DFT results

Q: What does r2SCAN meta-GGA give for BeHgSi₂P₄ (space group I4̄)?
A: The average volume per atom is 18.8 Å³ per atom.